We ran HSE06 ΔSCF on r²SCAN+rVV10 geometries on a surface Hf atom (bonded to 6 O and H; 1.6 Å below the adsorbate-free surface's top heavy atom) beside the adsorbed product of the step O-Hf(NMe2)3* → O-HfH(NMe2)2* + MeN=CH2 (earlier: Hf(NMe2)4 binds at O-H and loses NMe2 as HNMe2) on hydroxylated monoclinic HfO2(-111), with 2.3 terminal OH and 2.3 bridging OH per nm² (coverage 0.76 per nm²) (remark: its lab check passed, but had no case like this; the product may have lower forms; less sure for a transition metal in a compound) and found that its Hf 4f7/2 CLS relative to the substrate component is 0.03 eV.